| Crystal | Symmetry | System | Theory | Remark | Result |
|---|---|---|---|---|---|
| Fe1 Mn2 S4 | Cm, no. 8 | neutral Fe monovacancy, 28-atom cell, μi = μi(pure element) | LDA | doubtful: it includes the strain energy of another functional's geometry | E_f 1.8 eV |
| α-V2O5 (100) surface | Pmmn, no. 59 | film thickness 5.3 Å | SG4 | - | VBM depth below vacuum 8.2 eV |
| Bi3 Sr5 | P6_3/mcm, no. 193 | Sr-site Ba (3-fold site), 1 of 20 replaced | HSEsol | - | N(E) within ~0.4 eV of EF 0.239 states/eV per atom |
| CaCuSb | P63/mmc | neutral Sb vacancy, 24-atom cell, from the pure elements | HSE06 | doubtful: it includes the strain energy of another functional's geometry | E_f 3.7 eV |
| Nb1 Ta2 W3 | C2/m, no. 12 | Ta-site Hf (site 2 of 3), 1 of 12 replaced | PBEsol | - | substitutional energy 0.7 eV |
| Ag1 Au2 (100) surface | Pnma, no. 62 | film thickness 11.6 Å | HSE06 | - | N(E) within ~0.2 eV of EF 0.262 states/eV per atom |
| B6 Hf2 Sc1 | P-31m, no. 162 | neutral Sc-on-Hf antisite, 27-atom supercell | revTPSS | doubtful | N(E) within ~0.4 eV of EF 0.206 states/eV per atom |
| Al1 Fe2 Mn1 | I4/mmm, no. 139 | Mn-site Bi, 1 of 8 replaced | BEEF-vdW | - | total magnetic moment per cell 2.001 μB; maximum local spin moment 2.261 μB |